Computed values

Within r2SCAN+D3(BJ), a neutral Si monovacancy in willemite-II silicon nitride (28-atom cell, Si-rich) (remark: doubtful: it includes the strain energy of another functional's geometry) is found to have a defect formation enthalpy ΔHf of 10.73 eV. Neutral Zn on the Mg site (site 2 of 2) in ordered Mg0.75Zn0.25O in R-3m, #166 (32-atom cell, from the pure elements) was studied in DFT-PBEsol, where its defect formation enthalpy ΔHf equals 2.84 eV. A neutral O interstitial in potassium tantalum niobium oxide K2TaNbO6 in Amm2, #38 (30-atom cell, from the pure elements) was studied in WC (remark: doubtful: it includes the strain energy of another functional's geometry), where its defect formation enthalpy ΔHf equals 1.30 eV. Neutral Se on the S site (site 2 of 4) in a sheet of Hf3S4Se2 (27-atom cell, from the pure elements) was studied in PET-MAD-S 1.6 (machine-learned potential), where its defect formation enthalpy ΔHf equals 0.46 eV. A neutral S monovacancy (site 4 of 5) in ordered Cd0.2Mg0.8S in Cm, #8 (30-atom cell, from the pure elements) was studied in DFT-r2SCAN, where its defect formation enthalpy ΔHf equals 4.04 eV. A neutral O vacancy (site 2 of 3) in Ba3Zr2O7 in I4/mmm (24-atom cell, from the pure elements) was studied in DFT (LDA), where its defect formation enthalpy ΔHf equals 7.06 eV. A neutral Li interstitial defect in monoclinic zirconia (24-atom cell, Zr-rich) was studied in BLYP, where its defect formation enthalpy ΔHf equals 0.75 eV. Within DFT-PBE, neutral Co on the Ni site (site 1 of 2) in cobalt nickel silicide CoNi3Si8 in Pmmm, #47 (24-atom cell, from the pure elements) (remark: doubtful: it includes the strain energy of another functional's geometry) is found to have a defect formation enthalpy ΔHf of -0.40 eV. A neutral F interstitial in MgO in Fm-3m (54-atom cell, Mg-rich) was studied in PW91 (remark: doubtful: it includes the strain energy of another functional's geometry), where its defect formation enthalpy ΔHf equals 2.83 eV. Within DFT-PBE, a neutral N monovacancy (site 4 of 4) in ordered W0.5Mo0.5N in P3m1, #156 (32-atom cell, from the pure elements) is found to have a defect formation enthalpy ΔHf of 1.32 eV. Neutral W on the Mo site (site 2 of 2) in WMoS3Te in Imm2, #44 (24-atom cell, from the pure elements) was studied in DFT-PBEsol (remark: doubtful: it includes the strain energy of another functional's geometry), where its defect formation enthalpy ΔHf equals 0.01 eV. A neutral O monovacancy (site 2 of 6) in niobium zirconium oxide NbZr3O8 in Pmm2, #25 (24-atom cell, from the pure elements) was studied in SevenNet-0 (machine-learned potential), where its defect formation enthalpy ΔHf equals 5.57 eV. Within r2SCAN+D4, a neutral S monovacancy (site 3 of 4) in ordered In0.25Ga0.75S in P3m1, #156 (32-atom cell, from the pure elements) is found to have a defect formation enthalpy ΔHf of 3.61 eV. A neutral Ge monovacancy (site 1 of 3) in SnSi3CGe3 in R3m, #160 (32-atom cell, from the pure elements) was studied in optB88-vdW (remark: doubtful: it includes the strain energy of another functional's geometry), where its defect formation enthalpy ΔHf equals 2.54 eV. A neutral In monovacancy (site 3 of 3) in ordered In0.75Ga0.25Se in P3m1, #156 (32-atom cell, from the pure elements) was studied in PBE+D3(BJ) (remark: doubtful), where its defect formation enthalpy ΔHf equals 2.44 eV. A neutral Mo vacancy (site 2 of 2) in TaWMo2S8 in Pmm2 (24-atom cell, from the pure elements) was studied in PET-OMat-S (machine-learned potential) (remark: doubtful: it includes the strain energy of another functional's geometry), where its defect formation enthalpy ΔHf equals 6.43 eV.